Calculations on Pb2HgSnTe3Se (Pm) with r2SCAN-L (remark: doubtful: it includes the strain energy of another functional's geometry) yield a Pb2HgSnTe4–Pb2HgSnSe4 mixing energy (P2/m endmembers as reference) of -12.38 meV atom⁻¹.
With DFT-r2SCAN, we obtain for Pb2HgSnTe2Se2 (P2/m) (remark: doubtful: the cell and its end members may not have kept one structure) a Pb2HgSnTe4–Pb2HgSnSe4 mixing energy (P2/m endmembers as reference) of 4.238 meV atom⁻¹.